Computed values

crystal  theory  remark  density [g/cm³]  Young's modulus [GPa]  mean coordination of the cations  mean bond length [Å]  formation energy [eV/atom]
amorphous B30Al29Ge29Si12 oxide  r2SCAN+rVV10  a learned potential made the glass  2.915  65.313  3.897  1.658  -2.475
a-Y0.26Zr0.26La0.25Hf0.23Ox  r2SCAN+rVV10  a learned potential made the glass  6.462  110.018  6.453  2.263  -3.758